Relaxed structures from a DFT study of Li on Zn's site at the S core of the 30° Shockley partial in ZnS (F-43m)

They can include metastable forms and reference structures, such as a clean host or a free molecule. Learned potentials proposed many of the starting structures, and made any amorphous part.

The defect in the dipole's cell (LiS288Zn287, charge -1), relaxed in r2SCAN:
576
Lattice="20.4859 -18.6917 0.9476 19.2474 18.6917 -1.1336 0 0 15.2456" pbc="T T T"
S 10.463 8.924 -0.548
Zn 12.666 9.674 -0.455
Zn 25.904 9.766 -0.533
S 12.693 12.04 -0.458
S 25.896 12.068 -0.497
S 14.921 5.807 -0.391
S 21.56 5.832 -0.36
Zn 17.111 6.58 -0.358
Zn 23.736 6.638 -0.423
S 17.106 8.923 -0.395
S 23.717 8.953 -0.444
Zn 19.304 9.71 -0.394
S 19.316 12.044 -0.377
Zn 14.911 12.796 -0.388
Zn 21.521 12.847 -0.41
Zn 21.617 3.507 -0.272
S 21.55 15.172 -0.345
Zn 17.182 15.936 -0.305
S 24.025 -0.405 -0.069
Zn 12.979 0.33 -0.05
Zn 19.606 0.387 -0.083
Zn 26.152 0.437 -0.1
S 22.006 -3.504 0.095
Zn 17.553 -2.723 0.091
Zn 24.198 -2.746 0.12
S 15.385 -3.512 0.16
S 28.748 -3.449 0.224
S 13.26 -6.642 0.35
Zn 28.736 -5.843 0.314
Zn 11.011 -2.718 0.337
Zn 8.851 -5.823 0.539
Zn 30.988 -2.785 0.54
S 8.824 -3.54 0.603
S 35.441 -3.546 0.625
Zn 4.522 -2.702 0.728
S 4.59 -0.385 0.844
S 31.175 -0.403 0.805
S 37.767 -0.414 0.755
Zn 35.605 0.382 0.8
Zn 2.442 0.409 0.91
S 35.742 2.711 0.979
Zn 4.848 3.489 1.055
Zn 31.47 3.603 1.11
S 31.449 5.896 1.178
Zn 7.146 6.577 1.236
Zn 29.252 0.626 1.317
S 29.255 2.871 1.348
S 9.481 2.622 1.398
S 11.588 5.793 1.426
Zn 27.025 6.693 1.353
S 27.016 8.992 1.363
Zn 24.815 12.873 1.418
Zn 11.621 3.41 1.514
S 24.859 5.857 1.48
Zn 13.778 6.557 1.501
Zn 20.437 6.611 1.544
S 13.788 8.919 1.459
S 20.418 8.94 1.512
Zn 15.99 9.687 1.507
Zn 22.611 9.742 1.467
S 16.012 12.034 1.518
S 22.612 12.062 1.49
Zn 18.222 12.82 1.532
S 16.133 2.715 1.621
S 22.742 2.717 1.643
Zn 18.309 3.49 1.642
Zn 24.889 3.544 1.559
S 18.251 5.826 1.556
S 18.262 15.157 1.595
Zn 20.481 15.965 1.569
Zn 9.751 0.324 1.666
S 20.735 -0.4 1.836
S 27.325 -0.388 1.834
Zn 16.312 0.385 1.823
Zn 22.895 0.393 1.82
S 14.167 -0.403 1.879
S 23.068 -15.948 2.034
S 18.687 -3.505 2.003
S 25.356 -3.492 2.044
Zn 20.868 -2.732 1.988
Zn 18.71 -15.175 2.055
S 18.764 -12.843 2.124
S 25.382 -12.838 2.125
Zn 20.982 -12.06 2.098
S 20.988 -9.719 2.12
Zn 23.2 -8.954 2.129
S 16.555 -6.615 2.14
S 23.186 -6.604 2.094
Zn 25.392 -5.853 2.134
Zn 18.743 -5.833 2.087
Zn 27.564 -2.76 2.093
Zn 14.256 -2.716 2.06
Zn 14.413 -12.035 2.206
S 14.391 -9.728 2.242
S 27.62 -9.731 2.21
Zn 16.587 -8.934 2.16
S 29.849 -6.611 2.238
S 12.111 -3.556 2.227
Zn 29.836 -8.997 2.287
Zn 12.149 -5.847 2.26
Zn 9.972 -8.924 2.384
S 9.952 -6.627 2.429
Zn 32.073 -5.892 2.39
S 32.11 -3.523 2.449
Zn 34.352 -2.776 2.533
Zn 7.787 -2.691 2.531
S 5.577 -3.511 2.624
S 34.479 -0.426 2.694
Zn 5.721 0.438 2.73
Zn 32.352 0.425 2.733
Zn 38.883 0.393 2.668
S 1.315 -0.392 2.807
S 7.831 -0.405 2.808
Zn 34.697 3.525 2.894
S 32.48 2.734 2.999
S 5.958 2.764 2.992
Zn 8.263 3.441 3.141
Zn 30.352 6.684 3.098
S 8.226 5.818 3.188
S 28.146 5.925 3.247
Zn 28.119 3.641 3.265
Zn 10.449 6.536 3.309
S 10.457 8.921 3.264
Zn 25.907 9.773 3.279
S 25.901 12.077 3.316
S 14.927 5.819 3.424
Zn 23.738 6.642 3.389
S 17.109 8.93 3.418
S 23.72 8.959 3.367
Zn 12.666 9.672 3.356
Zn 19.308 9.715 3.419
S 12.691 12.037 3.354
S 19.319 12.049 3.434
Zn 14.91 12.796 3.423
Zn 21.525 12.852 3.403
S 12.821 2.696 3.464
S 26.011 2.744 3.47
Zn 14.995 3.473 3.521
Zn 21.618 3.509 3.54
S 21.562 5.835 3.452
Zn 17.119 6.588 3.456
S 21.555 15.179 3.467
Zn 17.181 15.936 3.506
S 19.451 2.717 3.563
S 10.924 -0.452 3.74
S 17.447 -0.397 3.744
S 24.026 -0.404 3.742
Zn 19.608 0.389 3.728
Zn 26.152 0.438 3.711
Zn 13.039 0.375 3.782
Zn 21.997 -15.171 3.935
S 22.006 -3.503 3.906
Zn 17.557 -2.723 3.9
Zn 24.198 -2.745 3.931
S 19.771 -15.964 3.958
S 22.063 -12.829 4.005
Zn 17.687 -12.052 4.036
Zn 24.293 -12.07 4.018
S 24.302 -9.713 4.042
Zn 19.886 -8.944 4.024
S 19.862 -6.61 3.996
Zn 15.439 -5.827 4.047
Zn 22.06 -5.844 3.992
S 15.388 -3.512 3.967
S 28.748 -3.448 4.036
S 15.479 -12.848 4.101
S 17.683 -9.725 4.061
Zn 26.521 -8.962 4.1
S 26.522 -6.593 4.055
Zn 28.736 -5.841 4.125
Zn 11.01 -2.713 4.14
Zn 13.288 -8.942 4.155
S 13.262 -6.64 4.154
S 11.082 -9.709 4.275
Zn 8.86 -5.827 4.354
S 8.836 -3.533 4.43
S 35.44 -3.546 4.437
Zn 30.988 -2.785 4.351
Zn 4.524 -2.69 4.539
S 4.59 -0.363 4.646
S 31.175 -0.403 4.616
S 37.766 -0.414 4.565
Zn 35.604 0.382 4.611
Zn 2.43 0.411 4.719
Zn 9.039 0.328 4.83
S 35.74 2.711 4.791
Zn 4.854 3.509 4.889
Zn 31.469 3.603 4.92
S 31.449 5.895 4.987
Zn 29.252 0.626 5.127
S 9.329 2.676 5.103
Zn 7.127 6.585 5.077
S 29.254 2.87 5.158
S 11.564 5.76 5.242
Zn 27.025 6.693 5.164
S 27.017 8.992 5.174
Zn 24.813 12.875 5.232
Zn 11.574 3.366 5.309
S 24.859 5.857 5.291
Zn 13.763 6.54 5.315
S 13.778 8.905 5.271
S 20.418 8.941 5.324
Zn 15.982 9.679 5.319
Zn 22.611 9.742 5.279
S 16.008 12.029 5.33
S 22.612 12.063 5.302
Zn 18.219 12.817 5.343
S 16.144 2.711 5.446
Zn 24.889 3.545 5.37
S 18.252 5.826 5.37
Zn 20.438 6.612 5.356
S 18.261 15.155 5.405
Zn 20.479 15.965 5.381
S 22.743 2.717 5.454
Zn 18.318 3.49 5.46
S 20.735 -0.4 5.647
S 27.325 -0.388 5.645
Zn 16.315 0.378 5.636
Zn 22.895 0.393 5.631
S 14.167 -0.406 5.696
S 23.088 -15.943 5.834
S 18.686 -3.505 5.814
Zn 20.868 -2.732 5.799
Zn 18.707 -15.173 5.868
S 18.762 -12.841 5.936
S 25.376 -12.829 5.935
Zn 20.977 -12.055 5.911
S 20.986 -9.716 5.932
Zn 23.197 -8.951 5.942
S 16.555 -6.615 5.95
S 23.184 -6.602 5.906
Zn 18.743 -5.833 5.898
Zn 25.39 -5.85 5.948
S 25.356 -3.49 5.857
Zn 27.564 -2.76 5.905
Zn 14.256 -2.724 5.869
Zn 14.413 -12.035 6.016
S 14.392 -9.728 6.05
S 27.62 -9.734 6.018
Zn 16.587 -8.934 5.971
S 29.848 -6.614 6.05
S 12.11 -3.552 6.027
Zn 29.837 -8.995 6.103
Zn 12.153 -5.842 6.062
Zn 9.974 -8.926 6.194
S 9.957 -6.629 6.24
Zn 32.072 -5.893 6.203
S 32.108 -3.524 6.26
Zn 34.351 -2.777 6.344
S 5.574 -3.506 6.435
Zn 7.788 -2.697 6.368
S 34.477 -0.427 6.504
Zn 32.35 0.425 6.544
Zn 38.88 0.393 6.478
S 1.313 -0.39 6.616
S 7.808 -0.402 6.617
Zn 5.685 0.411 6.577
Zn 34.694 3.526 6.705
S 5.924 2.749 6.816
S 32.478 2.734 6.81
Zn 30.353 6.68 6.908
Zn 8.195 3.44 6.97
S 8.216 5.814 7.001
Zn 28.119 3.639 7.076
S 28.146 5.923 7.057
Zn 10.444 6.532 7.132
S 10.454 8.914 7.076
Zn 25.905 9.768 7.09
S 25.897 12.071 7.126
S 14.914 5.805 7.235
Zn 23.737 6.64 7.2
S 17.102 8.922 7.228
S 23.718 8.956 7.179
Zn 12.664 9.668 7.17
Zn 19.301 9.709 7.23
S 12.689 12.033 7.166
S 19.314 12.044 7.246
Zn 14.907 12.793 7.235
Zn 21.52 12.847 7.216
S 12.776 2.67 7.253
S 26.011 2.743 7.281
Zn 14.957 3.455 7.323
S 21.561 5.833 7.264
Zn 17.108 6.579 7.267
S 21.548 15.173 7.278
Zn 17.178 15.934 7.316
S 19.454 2.714 7.378
Zn 21.621 3.508 7.353
S 10.926 -0.531 7.497
Zn 19.608 0.386 7.54
Zn 26.152 0.438 7.522
S 17.447 -0.4 7.556
S 24.025 -0.404 7.554
Zn 12.986 0.335 7.607
Zn 22.006 -15.17 7.742
S 22.005 -3.503 7.718
Zn 17.555 -2.726 7.712
Zn 24.197 -2.745 7.744
S 19.777 -15.963 7.765
S 22.062 -12.829 7.814
Zn 24.288 -12.066 7.84
Zn 17.685 -12.05 7.848
Zn 19.884 -8.942 7.838
S 19.86 -6.609 7.808
Zn 22.058 -5.843 7.805
S 15.386 -3.514 7.778
S 28.748 -3.449 7.848
S 15.477 -12.847 7.912
S 17.681 -9.724 7.873
S 24.302 -9.712 7.853
Zn 26.521 -8.965 7.916
S 26.523 -6.596 7.866
Zn 15.438 -5.828 7.858
Zn 28.736 -5.843 7.939
Zn 13.288 -8.944 7.963
S 13.261 -6.643 7.958
Zn 11.025 -2.722 7.993
S 11.083 -9.714 8.084
Zn 8.857 -5.838 8.166
S 8.84 -3.549 8.245
S 35.437 -3.549 8.247
Zn 30.988 -2.786 8.164
Zn 4.517 -2.701 8.36
S 31.176 -0.404 8.428
S 37.761 -0.415 8.373
Zn 35.6 0.382 8.421
S 4.568 -0.375 8.473
Zn 2.415 0.411 8.538
Zn 9.146 0.318 8.615
S 35.738 2.712 8.6
Zn 4.841 3.506 8.733
Zn 31.469 3.602 8.733
S 31.448 5.895 8.8
Zn 29.252 0.624 8.94
S 9.327 2.677 8.867
Zn 7.126 6.579 8.911
S 29.254 2.869 8.97
Zn 27.024 6.688 8.975
S 27.015 8.985 8.984
Zn 24.812 12.87 9.045
Zn 11.568 3.364 9.119
S 11.561 5.758 9.055
S 24.858 5.854 9.102
Zn 13.76 6.536 9.131
S 13.775 8.901 9.083
S 20.415 8.937 9.134
Zn 15.98 9.676 9.131
Zn 22.607 9.739 9.09
S 16.005 12.025 9.141
S 22.609 12.058 9.113
S 16.131 2.707 9.245
Zn 24.889 3.542 9.183
S 18.247 5.822 9.179
Zn 20.433 6.608 9.167
Zn 18.215 12.814 9.155
S 18.254 15.152 9.216
Zn 20.472 15.961 9.193
S 22.743 2.715 9.267
Zn 18.307 3.486 9.267
Zn 16.309 0.375 9.447
Zn 22.895 0.391 9.443
S 14.168 -0.413 9.507
S 20.735 -0.402 9.459
S 27.324 -0.389 9.456
S 23.076 -15.944 9.646
S 18.685 -3.506 9.626
Zn 20.866 -2.734 9.612
Zn 18.704 -15.172 9.674
S 18.761 -12.841 9.746
S 25.373 -12.832 9.748
Zn 20.977 -12.055 9.724
S 20.985 -9.716 9.743
S 23.184 -6.603 9.718
Zn 18.741 -5.834 9.711
S 25.355 -3.492 9.668
Zn 27.563 -2.761 9.716
Zn 14.254 -2.726 9.683
Zn 14.412 -12.035 9.828
S 27.62 -9.739 9.829
Zn 23.197 -8.952 9.757
Zn 16.585 -8.934 9.784
S 16.553 -6.615 9.763
Zn 25.39 -5.852 9.761
S 14.389 -9.728 9.862
Zn 29.836 -8.999 9.92
S 29.847 -6.617 9.861
Zn 12.155 -5.867 9.877
S 12.123 -3.585 9.854
Zn 9.973 -8.938 10.005
S 9.957 -6.644 10.049
Zn 32.072 -5.896 10.015
S 32.109 -3.526 10.072
S 5.576 -3.514 10.246
Zn 34.351 -2.778 10.157
Zn 7.792 -2.69 10.176
S 34.479 -0.427 10.317
Zn 38.87 0.393 10.289
S 1.297 -0.396 10.427
S 7.831 -0.401 10.36
Zn 5.709 0.407 10.392
Zn 32.352 0.424 10.357
Zn 34.697 3.525 10.517
S 5.931 2.742 10.628
S 32.48 2.734 10.622
Zn 30.352 6.679 10.722
Zn 8.23 3.406 10.803
S 8.217 5.799 10.814
Zn 28.119 3.638 10.889
S 28.145 5.921 10.87
S 10.454 8.911 10.889
Zn 25.902 9.761 10.901
S 25.893 12.061 10.937
S 14.914 5.803 11.046
Zn 10.438 6.522 10.955
Zn 23.735 6.635 11.011
S 17.101 8.92 11.039
S 23.714 8.95 10.989
Zn 12.662 9.665 10.984
Zn 19.3 9.707 11.041
S 12.689 12.031 10.978
Zn 14.907 12.791 11.047
Zn 21.517 12.844 11.026
S 12.78 2.668 11.052
S 26.011 2.741 11.093
Zn 14.953 3.451 11.128
S 21.559 5.83 11.074
Zn 17.106 6.577 11.078
S 19.311 12.04 11.056
S 21.542 15.167 11.087
Zn 17.179 15.934 11.13
S 19.449 2.713 11.185
Zn 21.616 3.505 11.163
S 10.922 -0.549 11.341
Zn 26.152 0.436 11.334
S 17.448 -0.4 11.367
S 24.025 -0.406 11.366
Zn 12.97 0.332 11.405
Zn 19.607 0.385 11.351
S 22.005 -3.504 11.53
Zn 17.554 -2.725 11.525
S 19.763 -15.964 11.572
Zn 21.987 -15.168 11.552
S 22.061 -12.827 11.624
S 19.86 -6.61 11.62
Zn 22.058 -5.845 11.617
S 15.388 -3.517 11.593
Zn 24.197 -2.747 11.555
S 15.478 -12.847 11.725
Zn 17.686 -12.052 11.66
Zn 24.293 -12.07 11.663
S 17.681 -9.725 11.685
S 24.302 -9.713 11.664
Zn 26.524 -8.97 11.733
Zn 19.884 -8.944 11.651
S 26.523 -6.598 11.676
Zn 15.436 -5.83 11.672
S 28.748 -3.45 11.658
Zn 13.287 -8.95 11.779
S 13.261 -6.65 11.779
Zn 28.735 -5.844 11.75
Zn 11.017 -2.738 11.795
S 11.081 -9.715 11.899
Zn 8.853 -5.849 11.971
S 8.837 -3.569 12.044
Zn 30.988 -2.786 11.975
S 35.438 -3.55 12.06
Zn 4.512 -2.705 12.166
S 31.176 -0.404 12.24
S 37.765 -0.415 12.19
Zn 35.603 0.381 12.235
S 4.556 -0.39 12.264
Zn 2.417 0.411 12.34
Zn 9.122 0.326 12.434
S 35.74 2.711 12.413
Zn 31.47 3.602 12.545
Zn 4.832 3.487 12.553
S 31.448 5.895 12.613
S 9.338 2.645 12.663
Zn 29.252 0.625 12.751
S 29.255 2.869 12.782
Zn 7.154 6.549 12.755
Zn 27.023 6.688 12.787
S 27.014 8.986 12.796
Zn 11.522 3.341 12.907
S 11.565 5.753 12.867
S 24.857 5.853 12.914
Zn 13.753 6.534 12.941
S 13.779 8.902 12.894
S 20.413 8.934 12.945
Zn 15.981 9.677 12.943
Zn 22.606 9.734 12.901
S 22.604 12.051 12.924
Zn 24.805 12.863 12.854
Zn 24.888 3.542 12.994
S 18.248 5.821 12.989
Zn 20.433 6.606 12.977
S 16.008 12.027 12.952
Zn 18.218 12.815 12.966
S 18.259 15.153 13.028
Zn 20.479 15.962 13.005
S 16.13 2.709 13.054
S 22.741 2.715 13.077
Zn 18.305 3.486 13.077
S 14.17 -0.412 13.31
S 20.734 -0.401 13.271
S 27.325 -0.389 13.268
Zn 16.31 0.379 13.257
Zn 22.894 0.391 13.254
S 23.054 -15.947 13.444
S 18.685 -3.506 13.439
Zn 20.866 -2.733 13.423
Zn 18.708 -15.175 13.491
Zn 20.981 -12.06 13.538
S 23.185 -6.604 13.529
Zn 18.741 -5.833 13.523
S 25.356 -3.493 13.479
Zn 27.564 -2.761 13.527
Zn 14.252 -2.723 13.492
S 18.763 -12.843 13.559
S 25.382 -12.839 13.557
Zn 14.413 -12.036 13.642
S 20.987 -9.719 13.555
S 27.622 -9.747 13.639
Zn 23.2 -8.955 13.568
Zn 16.585 -8.934 13.596
S 16.553 -6.615 13.576
Zn 25.391 -5.853 13.571
S 14.39 -9.728 13.678
Zn 29.832 -9.001 13.732
S 29.848 -6.615 13.671
Zn 12.15 -5.864 13.693
S 12.119 -3.581 13.668
Zn 9.97 -8.932 13.819
Zn 32.071 -5.894 13.826
S 9.951 -6.638 13.866
S 32.109 -3.525 13.883
Zn 7.764 -2.669 13.944
Zn 34.351 -2.777 13.968
S 5.56 -3.529 14.054
S 7.823 -0.433 14.149
S 34.478 -0.427 14.129
Zn 38.884 0.392 14.104
S 1.314 -0.395 14.245
Zn 5.737 0.402 14.166
Zn 32.352 0.424 14.168
Zn 34.697 3.525 14.329
S 5.869 2.704 14.419
S 32.48 2.734 14.434
Zn 30.352 6.682 14.533
S 8.235 5.784 14.638
Li 8.222 3.294 14.655
Zn 28.119 3.64 14.7
S 28.145 5.924 14.682
Zn 10.409 6.527 14.747
S 12.778 2.675 14.865
S 26.011 2.743 14.905
Zn 14.948 3.453 14.934
S 19.449 2.715 14.996
S 10.904 -0.512 15.163
S 17.446 -0.397 15.179
S 19.773 -15.965 15.389
Zn 22.006 -15.179 15.368
S 22.066 -12.835 15.438
S 19.862 -6.611 15.431
Zn 22.059 -5.845 15.427
S 15.479 -12.848 15.537
Zn 17.687 -12.052 15.471
Zn 24.3 -12.078 15.461
S 17.683 -9.726 15.496
S 24.305 -9.717 15.475
Zn 26.528 -8.972 15.534
Zn 19.886 -8.945 15.461
S 26.524 -6.598 15.487
Zn 15.436 -5.826 15.483
Zn 13.287 -8.944 15.593
S 11.081 -9.711 15.712
